First-principles data

DFT-r2SCAN predicts that a Ga atom (bonded to 4 O; 2.85 Å from the defect) at an O vacancy (charge +2; the missing O was bonded to 2 Ga and 1 Zn; nearest metals Zn at 2.3 Å, Ga at 2.9 Å, Ga at 2.9 Å, Zn at 3.0 Å and Zn at 3.2 Å) in amorphous ternary oxide containing gallium and zinc in a mole ratio of 1 to 5 (remark: such values missed their lab check; a learned potential made the glass; includes a lasting rearrangement of the glass) has a NQCC C_Q for Ga-71 of -14.9 MHz and an EFG asymmetry parameter η of 0.38.
PBE0-D3(BJ)/SMD//B3LYP-D4 gives the aqueous cleavage of the Ti-O bond of Ti(OH)3-OSi(OH)3 (a cluster model of a silicate of Ti) by H2O2 (keeping its O-O bond) (3 further explicit waters, etchant at 1 mol/L, a path on which the metal first binds the new group) (remark: this method missed its lab check; includes the metal's uptake of water; the metal may hold too few waters; forms with a further bridge, which can be much lower, were left out) a ΔG(separated reactants → reactant complex) at 25 °C of 0.4 kJ/mol, a relative Gibbs energy of TS1 (Ti-O formation, 25 °C, separated reactants taken as zero) of 9.0 kJ/mol, a free energy of intermediate 1 (bond not yet cleaved, new ligand other than water bound to the metal) at 25 °C with respect to the separated reactants of 3.1 kJ/mol, a G(TS2) − G(separated reactants) for H transfer at 25 °C of 21.1 kJ/mol, a ΔG of the second intermediate vs. separated reactants (bond intact, new ligand other than H2O on the metal, 25 °C) of -14.0 kJ/mol and a Gibbs energy ΔG of transition state 3 (hydrogen transfer step) with respect to infinitely separated reactants at 25 °C of -7.9 kJ/mol.
r²SCAN+rVV10 predicts that the band of the O-H stretch of OH bonded to two Zn (one mode per cell) at the reacting site before the step O-H* + Si(OEt)4 → O-Si(OEt)3* + EtOH on amorphous InGaZnO4 with 6.9 OH per nm² (1.2 nm² cell) (remark: such values missed their lab check in r2SCAN+rVV10; one small patch, and a learned potential made the glass) has a harmonic normal-mode frequency of 3807 1/cm, an anharmonic frequency (Morse estimate) of 3618 1/cm and a harmonic wavenumber with deuterium substituted for hydrogen of 2772 1/cm.
LAK on r²SCAN geometries gives the F-43m phase of AlP with Te-for-P substitution at 6.25% of the P positions (doping level 1.5×10²¹ cm⁻³) (periodic charge-neutral doping, pristine r2SCAN lattice constants, SOC not included) (remark: the same calculation in HSE06 missed its lab check) a height of the Fermi level above the valence band top of 2.789 eV, an electron optical mass of 0.462 m0 and an unscreened plasma frequency of 2.13 eV.
LAK on r²SCAN geometries predicts that an O atom (bonded to 4 In at 2.15 to 2.22 Å) in amorphous ternary oxide containing indium and zinc in a mole ratio of 2 to 1 (undefected host, quenched structure no. 7) (remark: such values missed their lab check; a learned potential made the glass; the sign means little, as η is near 1) has a ¹⁷O quadrupole coupling constant (C_Q) of -1.06 MHz.
rev-vdW-DF2 gives Ni_Ta defect at a depth of 3.7 Å in N-terminated ε-TaN(101̄1) a height h of Ni above the top atoms of the bare surface of -3.32 Å, a Ni off-centering distance of 0.67 Å, a nearest-neighbor Ni–N distance of 1.99 Å, a nearest-neighbor Ni–Ta distance of 2.68 Å, a Bader charge on Ni of 0.47 e and a Δr_max (host atoms) of 0.24 Å.
DFT-r2SCAN gives vacancy-assisted Au migration in cubic nickel disilicide (NiSi₂) in Fm3̄m (on the Si sublattice, in a pair with one Si vacancy) a Bader atomic charge of gold in the transition-state configuration of -0.41 e, an Au magnetic moment at the saddle point of 0 μB, a relaxation volume at the saddle point of -3.2 Å^3, a minimum Au-Ni distance at the transition state of 2.40 Å and a minimum Au-Si distance at the transition state of 2.64 Å.
HSE06 ΔSCF on r²SCAN+rVV10 geometries gives a surface O atom (bonded to H and Si, and to Ti of the adsorbate; donating an H bond to O; 0.1 Å above the adsorbate-free surface's top heavy atom) beside intact adsorbed TiI4 on Si(100)-(2×1) with every dimer capped by one OH and one H, the OH groups aligned on one side of the row (coverage = 0.85/nm2) (remark: its lab check passed, but had no case like this; the surface is metastable, as it has a lower form) an O 1s core ionization energy (relative to the vacuum level of the surface with no adsorbate, calibrated using one experimental peak) of 537.01 eV.
r²SCAN+rVV10 on r²SCAN geometries gives one impact of a neutral 25 eV Ar atom on initially bare TiN(100), after adding 8.4 Cl per nm² (0° incidence, targeted 0.1 Å from the highest atom, which is Cl, passing 0.10 Å from Cl 2.2 Å over the top and 0.10 Å from Ti level with the top, 0 K slab, when the force on the projectile peaks) (remark: not checked against measurements; one trajectory, not a mean) a potential energy relative to the slab at rest and the projectile at infinity of 13.48 eV.
harmonic transition-state theory on r²SCAN+rVV10//rev-vdW-DF2 gives SiCl₂OCH(CH₃)₂* → SiClOCH(CH₃)₂* + Cl* on the Si/Ti-terminated C54-TiSi₂(131) surface (lattice parameters a < b < c) (remark: the same calculation in rev-vdW-DF2 missed its lab check on barriers) a log10 k_fwd (s⁻¹) at 200 °C of 12.3, a log10 k_fwd (s⁻¹) at 300 °C of 12.4, a log10 k_fwd (s⁻¹) at 400 °C of 12.4 and a log10 of the site-normalized backward rate constant in s⁻¹ at unit coverages, 300 °C of 2.6.
r²SCAN+rVV10//rev-vdW-DF2 predicts that the reaction MoCp(CO)2(NO)* → Mo(CO)2(NO)* + (Cp)* on Mo(110) precovered with 11.4 O per nm² (1.75 nm² cell) (remark: the same calculation in rev-vdW-DF2 missed its lab check on clean surfaces' barriers; the layer has a lower arrangement that the search missed; the layer rearranges into a higher form than its reference, and a lower one may exist; the clean surface's value is doubtful) has a transition-state destabilisation relative to the clean surface, both energies referenced to the gas (positive = less stable) of 3.87 eV.
HISS gives an O vacancy near the interface of orthorhombic Hf0.5Zr0.5O2(100) on amorphous Al2O3 (2.9 Å into the amorphous Al2O3 from interface 2, at a site bonded to 3 Al) (remark: one site in one model; a lower structure may be missing; the same calculation in HSE06 missed its lab check) an effective correlation energy U for defect charge q = +1 of -1.83 eV.